Simulation summary

Within PBEsol, KGeO2H (#63) is found to have a calculated bandgap of 3.4 eV.
Within HSE06, Ga5Sb3N6As2 (#156) is found to have a calculated bandgap of 0.0 eV.